Simulation summary

* La5Ga2 (C2/c), In substituting for Ga, 1 in 8: r²SCAN+SOC (remark: doubtful: the cells may differ in a second way, such as a distortion that only some of them made, so their differences needn't come from the stated change) density of states within about 0.4 eV of the Fermi level 1.069 states/eV per atom
* BaInGe (No. 156), (11-20) surface plane, 4.6 Å slab: mBEEF (remark: doubtful: it includes the strain energy of another functional's geometry) surface energy 0.6 J/m2
* La4SbAs2Te (No. 10), neutral Te monovacancy, 32 atoms per supercell, pure elements as reference: PET-OMat-S (machine-learned potential) defect formation energy 3.9 eV
* Li2Ba2ThS5 (No. 12): DFT (PBEsol) hole mass (harmonic mean over directions) 0.678 m_e
* AlB6P5As2 (No. 8): hybrid DFT (HSE06) density of states within about 0.4 eV of the Fermi level 0.098 states/eV per atom
* CaRh3O4 (No. 223), B at the O position, 1-in-16 replacement: DFT (PBEsol) substitution energy 3.4 eV
* Ca2CuN2 (No. 139), neutral native Ca interstitial, 25 atoms per supercell, pure elements as reference: DFT (LDA) (remark: doubtful: it includes the strain energy of another functional's geometry) defect formation energy 0.6 eV
* KAg2 (P63/mmc), (10-10) surface, 9.9 Å film: DFT (PBEsol) work function 2.3 eV
* IrCo2 (No. 187), (11-20) surface plane, 5.2 Å slab: DFT (PBEsol) (remark: not the ground state) net moment 1.3 μB/atom
* TeS (P1), Br substituting for S (site 1 of 3), 16.7% Br: r²SCAN+D3(BJ) lattice constant a 4.052 Å, lattice constant b 4.645 Å, lattice constant c 10.49 Å, mean distance from the doped site to its 2 nearest neighbours 2.973 Å, change in volume per atom 5.872 %
* BaLa2Zn3 (No. 123): DFT (PBEsol) bulk modulus 41 GPa
* Zr4GaC2P (No. 187): optB88-vdW (remark: doubtful: it includes the strain energy of another functional's geometry) energy of formation -1.0 eV/atom
* RbKSb2S4 (No. 5), (100) surface plane, 7.6 Å slab: AM05 (remark: doubtful: it includes the strain energy of another functional's geometry) surface energy 0.2 J/m2
* ScCo2 (No. 194), (10-10) surface plane, 4.1 Å slab: DFT (PBEsol) (remark: doubtful) density of states within about 0.2 eV of the Fermi level 1.447 states/eV per atom
* Zr4VC2N3 (No. 44), neutral Zr monovacancy (site 4 of 4), 30 atoms/cell: DFT (r2SCAN) mean outward shift of the defect site's first shell of neighbours 0.156 Å, largest shift of a host atom 0.212 Å
* MgZrCo4 (No. 216), Sn at the Mg position, 1-in-4 replacement: SevenNet-0 (machine-learned potential) substitution energy -0.1 eV